HSE06 with spin-orbit coupling gives B1 Mg2 Sc1 Te1 (space group P4/mmm) a calculated band gap of 0.00 eV.

r²SCAN gives Zr4Al3C5Bi2 (space group R3m) a volume of 15.9 Å³ per atom.

the study of adsorption in HSE06+D4 (starting from r2SCAN's structures) gives a (0 1 0)-oriented Ba4 Cr1 Ge1 S8 surface (space group Pmc2₁) (slab: large) an adsorption energy of H by HSE06+D4 of 0.29 eV.

r²SCAN gives Ba6Ga10Al2O23(O2) (space group C2) a hole self-trapping energy of 1.46 eV and a depth of the self-trapped hole's level of 3.06 eV.